Calculated properties

According to a collision-limit estimate on ωB97M(2)//PBE0-D3(BJ), the gas-phase reaction SiF3(NC4H8) → SiF3 + NC4H8 (NC4H8: pyrrolidino) (remark: not checked against measurements) has a log10 of the upper limit to the high-pressure-limit rate constant (s⁻¹) at 200 °C of -29.4, a log10 of the upper limit to the high-pressure-limit rate constant (s⁻¹) at 300 °C of -20.9 and a log10 of the upper limit to the high-pressure-limit rate constant (s⁻¹) at 400 °C of -14.9.

According to RPBE//rev-vdW-DF2, RhCp(CO)2 adsorbed on Rh(111) precovered with 5.1 O per nm² (1.57 nm² cell) (remark: the same calculation in rev-vdW-DF2 missed its lab check on clean surfaces; it may split as it lands) has a weakening of adsorption relative to the clean surface (positive if weaker) of 0.65 eV.

According to r²SCAN (VASP), Nb on Sc's site at the coherent twin boundary on (111) in Al3Sc (space group Pm-3m) (a mirror twin) (remark: not checked against measurements; the reference site may not be converged) has a segregation energy at the site closest to the fault plane (negative = bound) of 0.114 eV, a ΔE$_{seg}$ (most favorable site near the fault, negative = segregation favored) of 0.007 eV and a change in the fault energy per 1% of sites (of the Sc sites, estimated for a dilute random solution) of 1.4 mJ/m².

According to r²SCAN + a Boltzmann size-effect model, hexagonal MgAu$_2$Ga (space group P6$_3$/mmc, #194) ((10-10) single crystal, transport along [-12-10], fully diffuse surface scattering (p = 0)) (remark: not checked against measurements; its bulk resistivity comes from a calculation that missed its lab check) has a film resistivity ρ at t = 5 nm, T = 295 K of 21.0 micro-ohm cm, a film resistivity ρ at t = 10 nm, T = 295 K of 13.9 micro-ohm cm and a film resistivity ρ at t = 20 nm, T = 295 K of 10.1 micro-ohm cm.